Q: What does DFT (r2SCAN) give for Zr2Fe2Ge2C [C2/m]?
A: The Zr 4d contribution to N(E_F) in states per eV per Zr atom is 0.41, the Fe 3d contribution to N(E_F) in states per eV per Fe atom is 0.36, the Ge 4s contribution to N(E_F) in states per eV per Ge atom is 0.006, the Ge 4p contribution to N(E_F) in states per eV per Ge atom is 0.088 and the C 2p contribution to N(E_F) in states per eV per C atom is 0.065.

Task: estimate the DFT (r2SCAN) result for the lithium platinum rhodium oxide Li4PtRhO6 [No. 5].
Answer: net magnetic moment μ 0.0 μ_B/atom

Q: What does r2SCAN+rVV10 give for the rubidium actinium gold antimonide RbAcAu2Sb2 [No. 164]?
A: The NN Au–Sb separation is 2.74 Å, the NN Ac–Au separation is 3.40 Å and the NN Rb–Sb separation is 3.77 Å.

Q: What does r2SCAN+rVV10 give for AgCl8Na2Sb [No. 10]?
A: The mean net atomic charge of Na from Bader analysis is 0.89 e, the mean net atomic charge of Ag from Bader analysis is 0.60 e, the mean net atomic charge of Sb from Bader analysis is 2.35 e and the mean net atomic charge of Cl from Bader analysis is -0.59 e.

Task: estimate the DFT (r2SCAN) result for intermetallic MgRhSn4 [No. 140].
Answer: colour parameter L* 83, CIELAB a* (+ red, − green) 1, color parameter b* 2 and CIELAB chroma C* 2

Q: What does DFT (r2SCAN) give for intermetallic SrCaAgZn [No. 216]?
A: The mean net atomic charge of Sr from Bader analysis is 1.26 e, the mean net atomic charge of Ca from Bader analysis is 1.31 e, the mean net atomic charge of Ag from Bader analysis is -1.39 e and the mean net atomic charge of Zn from Bader analysis is -1.17 e.

Q: What does r2SCAN+rVV10 give for C8H10F3N3O3 [No. 2]?
A: The N 2p orbital occupancy per atom is 3.9, the VBM-referenced center of mass of the occupied N 2p partial DOS is -5.18 eV, the F 2p orbital occupancy per atom is 5.1 and the VBM-referenced center of mass of the occupied F 2p partial DOS is -5.83 eV.

Q: What does r2SCAN+U give for B2CoO6Si [No. 148]?
A: The ΔE_f is -2.5 eV per atom.

Task: estimate the DFT (r2SCAN) result for PbP2O7 [P21].
Answer: energy separation between the two highest valence bands 0.00 eV

Q: What does r2SCAN+U give for Ra2CuTeO6 [C2/m]?
A: The NN Te–O separation is 1.92 Å, the NN Cu–O separation is 1.99 Å and the NN Ra–O separation is 2.80 Å.

Task: estimate the DFT (r2SCAN) result for the lanthanum cobalt carbide LaCoC2 [No. 9].
Answer: cell volume per atom 14 Å^3/atom

Task: estimate the DFT (r2SCAN) result for intermetallic Ti4MnPt5 [No. 47].
Answer: Ti 3d contribution to N(E_F) in states per eV per Ti atom 0.93, Mn 3d contribution to N(E_F) in states per eV per Mn atom 0.34 and Pt 5d contribution to N(E_F) in states per eV per Pt atom 0.22

Q: What does r2SCAN+rVV10 give for C10H10Cl2N6O2Zn [No. 11]?
A: The hole effective mass at 3° from the c axis is 1.8 m_0, the m_h* along b is 46 m_0 and the hole effective mass m_h* at 3° from the (100) normal is 48 m_0.

Task: estimate the DFT (r2SCAN) result for In2La3Pd2RhSn [No. 38].
Answer: La 5d orbital occupancy per atom 2.1, occupied La 5d band center relative to the Fermi level -2.23 eV, La 4f orbital occupancy per atom 0.2, occupied La 4f band center relative to the Fermi level -1.68 eV, Rh 4d orbital occupancy per atom 8.4 and occupied Rh 4d band center relative to the Fermi level -2.20 eV

Task: estimate the r2SCAN shifted to the HSE06 gap result for B4GdO12Sc3 [No. 155].
Answer: n(0) 1.74, optical dielectric constant 3.02, refractive index n (λ = 589 nm) 1.75, double refraction at long wavelengths 0.053, birefringence (λ = 589 nm) 0.055 and reciprocal dispersive power 71

Task: estimate the DFT (r2SCAN) result for AlAsOV [No. 129].
Answer: real part of the dielectric function at 633 nm 18 and imaginary part of the dielectric function at 633 nm 13

Task: estimate the DFT (r2SCAN) result for LaCu2GaSn [P4/nmm].
Answer: NN Cu–Ga separation 2.49 Å, NN Cu–Sn separation 2.58 Å and NN La–Ga separation 3.33 Å

Q: What does DFT (r2SCAN) give for Sr2Ag4In3Al [P-4m2]?
A: The DOS(E_F) is 0.53 per eV per atom.

Task: estimate the r2SCAN+rVV10 result for C20H16MnN6O10 [No. 2].
Answer: NN O–H separation 0.98 Å, NN N–H separation 1.03 Å, NN C–H separation 1.08 Å, NN C–O separation 1.24 Å, NN C–N separation 1.33 Å and smallest carbon–carbon separation d_min 1.38 Å

Q: What does DFT (r2SCAN) give for intermetallic Y2AgGa3 [No. 69]?
A: The ΔE_f is -0.7 eV per atom.

Task: estimate the DFT (r2SCAN) result for the strontium nickel antimonide SrNi4Sb2 [No. 166].
Answer: mean net atomic charge of Sr from Bader analysis 1.35 e, mean net atomic charge of Ni from Bader analysis -0.13 e and mean net atomic charge of Sb from Bader analysis -0.42 e

Q: What does r2SCAN+U+rVV10 give for the cesium manganese bromide Cs3Mn2Br7 [No. 139]?
A: The energy offset ΔE to the next same-spin valence band is 0.00 eV.

Q: What does DFT (r2SCAN) give for the scandium iridium germanide Sc6IrGe2 [No. 189]?
A: The mean net atomic charge of Sc from Bader analysis is 1.42 e, the mean net atomic charge of Ir from Bader analysis is -3.71 e and the mean net atomic charge of Ge from Bader analysis is -2.40 e.

Task: estimate the DFT (r2SCAN) result for the molybdenum palladium phosphide MoPdP2 [No. 194].
Answer: worst-axis ρ_0λ 27.1 ×10⁻¹⁶ Ω m²

Task: estimate the DFT (r2SCAN) result for the radium cadmium phosphide RaCd2P2 [No. 164].
Answer: r2SCAN gap without SOC 1.00 eV

Q: What does DFT (r2SCAN) give for the calcium ruthenium arsenide CaRu6As4 [No. 187]?
A: The colour parameter L* is 75, the CIELAB a* (+ red, − green) is 4, the color parameter b* is 0.00 and the CIELAB chroma C* is 4.

Q: What does DFT (r2SCAN) give for intermetallic Mn2CoRu [No. 44]?
A: The plasma energy ħω_p is 2.38 eV, the √⟨v_F²⟩ is 2.53 ×10⁵ m/s, the product of resistivity and mean free path is 24.8 ×10⁻¹⁶ Ω m², the lowest plasma frequency ω_p is 1.85 eV, the maximum Drude plasma frequency is 2.95 eV and the ρ × λ (best axis) is 16.2 ×10⁻¹⁶ Ω m².

Q: What does DFT (r2SCAN) give for intermetallic TaVRh [No. 99]?
A: The smallest vanadium–vanadium separation d_min is 2.55 Å, the NN V–Rh separation is 2.59 Å, the NN Ta–V separation is 2.69 Å and the NN Ta–Rh separation is 2.71 Å.

Q: What does DFT (r2SCAN) give for intermetallic Li2ZnGa [No. 216]?
A: The Zn 3d contribution to N(E_F) in states per eV per Zn atom is 0.011, the Ga 4s contribution to N(E_F) in states per eV per Ga atom is 0.030 and the Ga 4p contribution to N(E_F) in states per eV per Ga atom is 0.63.

Task: estimate the DFT (r2SCAN) result for intermetallic Mg2NbRh3 [No. 164].
Answer: NN Mg–Rh separation 2.67 Å and NN Nb–Rh separation 2.67 Å

Q: What does r2SCAN+U give for the strontium nickel scandium oxide Sr3NiScO6 [No. 15]?
A: The nickel electric field gradient (V_zz) is -6.63 ×10²¹ V/m², the EFG asymmetry (Ni) is 0.36, the magnitude of e²qQ/h at the Ni site is 26.0 MHz, the highest zero-field quadrupole resonance frequency of the Ni nuclei is 13.3 MHz, the scandium electric field gradient (V_zz) is -6.25 ×10²¹ V/m² and the EFG asymmetry (Sc) is 0.22.

Q: What does DFT (r2SCAN) give for intermetallic Sc3Mg2Al [No. 164]?
A: The interband imaginary permittivity ε″ at 0.5 eV is 15, the interband imaginary permittivity ε″ at 0.75 eV is 15, the interband imaginary permittivity ε″ at 1 eV is 16, the interband imaginary permittivity ε″ at 1.25 eV is 23, the interband imaginary permittivity ε″ at 1.5 eV is 30 and the interband imaginary permittivity ε″ at 2 eV is 20.